Simulation summary

With MS2, we obtain for Ca2Sn2Se3S (space group I4/mmm) (remark: doubtful: it includes the strain energy of another functional's geometry) an energy of mixing from CaSnS2 and CaSnSe2 in the P4/mmm structure of 2.146 meV/atom.